{"compound": "Cd4SSe2Te", "space_group": "Pm, No. 6", "system": "(010) in-plane biaxial strain of +0.75%", "method": "PET-MAD-S 1.6 (machine-learned potential)", "cell volume per atom [A^3/atom]": 30}
{"compound": "Al2AsSb", "space_group": "R3m", "system": "-2% biaxial strain in the (11-20) plane", "method": "CHGNet 0.3.0 (machine-learned potential)", "cell volume per atom [A^3/atom]": 26}
{"compound": "PdCoRu2Si8", "space_group": "R3m, No. 160", "system": "at 6 gigapascals", "method": "GGA-PBEsol", "cell volume per atom [A^3/atom]": 14}
{"compound": "Zn3S2Se", "space_group": "P3m1, No. 156", "method": "PBE+D3", "cell volume per atom [A^3/atom]": 21}